{"compound": "orthorhombic ErSCl", "space_group": "Pmmn", "system": "ultrathin sheet, 1 ML", "method": "BEEF-vdW", "total magnetic moment per atom [Bohr magnetons per atom]": 1.00}